Calculated properties

HSE06 predicts that a Si vacancy near the interface of SiO2 on relaxed Si0.25Ge0.75(001) (8.0 Å into the Si0.25Ge0.75 from interface 1, at a site bonded to 3 Ge + 1 Si) (remark: one site in one model; one charge is only metastable; includes a wider rearrangement of the stack; the carrier is trapped on other atoms nearby; not converged with the cell's size; this method missed its lab check) has a vertical level above valence band of Si0.25Ge0.75 (charge +1 to 0) of 0.01 eV, a relaxation energy after the vertical transition (charge +1 to 0) of 0.15 eV, a vertical level above valence band of Si0.25Ge0.75 (charge 0 to +1) of -0.35 eV, a relaxation energy after the vertical transition (charge 0 to +1) of 0.20 eV and a mass-weighted displacement ΔQ between the charge states (+1/0) of 4.1 amu^½ Å.